First-principles data

GeF4 on unpassivated, bare Cu(111), adsorbed without dissociation, 1.14/nm² / r2SCAN+rVV10 (remark: at best metastable, as a reacted form is lower in r2SCAN+rVV10) / shortest bond from adsorbate Ge to surface Cu 2.31 Å / shortest bond from adsorbate F to surface Cu 2.01 Å / largest change in Ge-F bond length on adsorption 0.281 Å